When the neutral lithium interstitial in gadolinium fluorosulfide (GdSF) (P4/nmm) (24-atom host supercell) is calculated with DFT (PBEsol) (remark: doubtful), the net spin moment of the cell is 55.22 μB and the largest spin moment on one atom is 6.833 μB.

We ran hybrid DFT (HSE06) on the neutral hydrogen interstitial in Cd$_6$SSe$_4$Te (Cm) (36-atom supercell, referenced to the pure elements) (remark: doubtful: it includes the strain energy of another functional's geometry) and found that its formation energy is 1.86 eV.

When TiMn$_2$Sb (Fm-3m) is calculated with DFT (r2SCAN) (remark: doubtful; without LO-TO splitting), the highest zone-center phonon frequency is 221 cm⁻¹.

When the (110) surface of MgNbCo$_2$ (Fm-3m) (4.2 Å thick layer) is calculated with DFT-LDA (remark: doubtful: it includes the strain energy of another functional's geometry), the surface energy is 1.93 J/m².

We ran MACE-MPA-0 (machine-learned potential) on Ag$_5$Cu$_3$ (I4mm) (remark: without LO-TO splitting) and found that its highest zone-center phonon frequency is 182 cm⁻¹.

When the (110) surface of MnFe$_3$Co (Imm2) (4.0 Å thick layer) is calculated with DFT (PBEsol) (remark: doubtful), the work function is 5.02 eV.

We ran DFT (PBEsol) on the (10-10) surface of CePd2In (P63/mmc) (11.9 Å film) (remark: doubtful) and found that its spin polarisation near the Fermi level is -1.78 %.

We ran OFR2 on a silicon-for-gallium substitution (site 1 of 2) in Cu$_{11}$Ga$_3$ (Pm) (sublattice concentration 1/6) and found that its density of states within about 0.4 eV of the Fermi level is 0.297 states/eV per atom.

When the (101) surface of FePt$_5$Zn$_4$ (P4/mmm) (11.1 Å thick layer) is calculated with hybrid DFT (HSE06), the density of states within about 0.2 eV of the Fermi level is 0.259 states/eV per atom, the spin polarisation near the Fermi level is -13.75 % and the largest spin moment on one atom is 3.590 μB.

We ran DFT (r2SCAN) on the (001) surface of RuAl$_2$ (I4/mmm) (8.4 Å thick layer) and found that its surface energy is 1.84 J/m².

When TaSi$_6$C$_7$ (R3m) is calculated with mBEEF (remark: doubtful: it includes the strain energy of another functional's geometry), the formation energy is -0.21 eV per atom.

We ran DFT (r2SCAN) on the neutral platinum vacancy (site 3 of 3) in HfPt$_3$Se$_5$Te$_3$ (P3m1) (36-atom host supercell) and found that its density of states within about 0.4 eV of the Fermi level is 0.325 states/eV per atom.

When the neutral yttrium self-interstitial in Y$_5$Ni$_2$As (Fmmm) (32-atom supercell, referenced to the pure elements) is calculated with DFT (r2SCAN), the formation energy is 3.43 eV.

When Hf$_3$TaSb$_4$ (R3) is calculated with HISS, the calculated band gap is 0.00 eV.

When the neutral tantalum vacancy (site 3 of 3) in Ta$_5$Mo$_3$ (P4/mmm) (32-atom host supercell) is calculated with DFT (r2SCAN) (remark: doubtful: the result may have an error that comes from the set-up or the analysis), the mean outward shift of the defect site's first shell of neighbours is -0.019 Å.

We ran vdW-DF-cx on Sr$_2$Mg$_2$SiGe (P4mm) and found that its density of states within about 0.4 eV of the Fermi level is 0.142 states/eV per atom.

We ran DFT (r2SCAN) on the (001) surface of KHgSe (C2/m) (7.2 Å thick layer) and found that its mean distance to the nearest neighbour is 2.940 Å, its distance between the film's outermost nuclei is 4.338 Å and its shortest distance between two atoms is 2.759 Å.

We ran PET-MAD-S 1.6 (machine-learned potential) on CuVO$_3$ (Im-3) and found that its volume is 9.3 Å³ per atom.

When the (100) surface of YVGe (P4/nmm) (7.7 Å thick layer) is calculated with DFT (PBEsol), the net magnetic moment is 0.00 μB per atom.

We ran r²SCAN+rVV10 on the (101) surface of Mn$_4$FeNi$_5$ (P4/mmm) (10.7 Å thick layer) and found that its work function is 3.96 eV.

When a boron-for-carbon substitution in Ti$_4$NbC$_4$ (I4/m) (sublattice concentration 1/16) is calculated with DFT (PBEsol), the substitution energy is 1.10 eV.

When the (11-20) surface of Au$_2$InSn (R3m) (5.9 Å thick layer) is calculated with HISS (remark: doubtful: it includes the strain energy of another functional's geometry), the surface energy is 0.55 J/m².

We ran DFT (PBEsol) on the neutral selenium vacancy in Ca$_2$Mn$_2$O$_2$SSe (P1) (32-atom host supercell) (remark: doubtful: it relaxed to a cell whose proportions differ from the given one's by over 8%) and found that its calculated widest gap near the Fermi level is 0.836 eV and its calculated gap between filled and empty levels is 0.836 eV.

We ran DFT-LDA on Co$_{21}$B$_6$Sn$_2$ (Fm-3m) (remark: doubtful: it includes the strain energy of another functional's geometry) and found that its formation energy is -0.25 eV per atom.

We ran OFR2 on the neutral aluminum vacancy in Ti$_4$AlSnC$_2$ (P-6m2) (32-atom supercell, referenced to the pure elements) (remark: doubtful: it includes the strain energy of another functional's geometry) and found that its formation energy is 2.96 eV.

When the (001) surface of SrPdSi (P2$_1$3) (13.0 Å thick layer) is calculated with hybrid DFT (HSE06), the calculated band gap is 0.00 eV.

When the neutral tin vacancy in Mg$_2$SnSiN$_4$ (P222$_1$) (32-atom host supercell) is calculated with DFT (PBEsol) (remark: doubtful: two programs disagree under PBEsol), the net spin moment of the cell is 4 μB.

When C$_2$N$_2$H$_5$Cl (Cmc2$_1$) is calculated with HISS (remark: doubtful), the mean electron effective mass is 2.59 electron masses.

We ran hybrid DFT (HSE06) on a platinum-for-ruthenium substitution in Ta$_2$Ru (P-3m1) (sublattice concentration 1/12) and found that its density of states within about 0.4 eV of the Fermi level is 0.341 states/eV per atom.

When a lead-for-bismuth substitution (next to 3 S and 3 Te) in Bi$_3$Sb$_3$S$_4$Te$_5$ (P1) (sublattice concentration 1/6) is calculated with BEEF-vdW (remark: doubtful: it includes the strain energy of another functional's geometry), the substitution energy is 0.10 eV.

We ran r²SCAN+rVV10 on a nickel-for-copper substitution in NiAs-type SnCu (P6$_3$/mmc) (sublattice concentration 1/16) and found that its density of states within about 0.4 eV of the Fermi level is 0.280 states/eV per atom.

We ran DFT-LDA on the (010) surface of PbSnS3 (Pnma) (7.8 Å film) (remark: doubtful: it includes the strain energy of another functional's geometry) and found that its surface energy is 0.59 J/m².